Cr3Mn4 (I4/mmm) / PET-OMat-S (machine-learned potential) / K_0 118 GPa
TiCo4Ge3 (I4/mmm) / PET-OMat-S (machine-learned potential) / K_0 158 GPa
CaSnBr4 (C2/m) / rev-vdW-DF2 / K_0 16 GPa
ScNiC2 (P4/nmm) / r2SCAN meta-GGA / K_0 197 GPa